First-principles data

[HSE06] (1 1 0) InAlSe2 surface (P-1, triclinic), 14.1 Å slab: calculated band gap = 1.4 eV
[HSE06] TiMo2, (110) film, about 11 Å thick, with Al for the outermost Ti: calculated band gap = 0.0 eV
[HSE06] Nb5Mo (C2/m, monoclinic): calculated band gap = 0.0 eV
[HISS] (1 0 0) ZrTiN surface (Pmmn, orthorhombic), 9.5 Å slab: calculated band gap = 0.0 eV
[HSEsol] (0 1 0) PdGa3Sn surface (P21/m, monoclinic), 5.8 Å slab: calculated band gap = 0.0 eV
[HSE12s] (0 1 0) Ge3Si surface (Pmm2, orthorhombic), hydrogen-terminated film, 6.5 Å thick: calculated band gap = 1.5 eV
[HSE06] (0001) Hf6In2N surface (P-3m1, trigonal), 15.3 Å slab: calculated band gap = 0.0 eV
[HSE06] La2TiN2S2 (I4/mmm, tetragonal): calculated band gap = 1.3 eV
[HSE06] (1 0 0) InGa5N6 surface (C2, monoclinic), 9.7 Å slab: calculated band gap = 2.4 eV
[PBEsol] Nb5Mo4 (I4/mmm), (110) surface, 6.8 Å film: calculated band gap = 0.0 eV
[r2SCAN] CsMgInAs2 (C2/m, monoclinic): calculated band gap = 1.1 eV
[r2SCAN] (1 0 0) NpOS surface (P4/nmm, tetragonal), 9.4 Å slab (remark: doubtful: so small a gap may close between the k-points): calculated band gap = 0.1 eV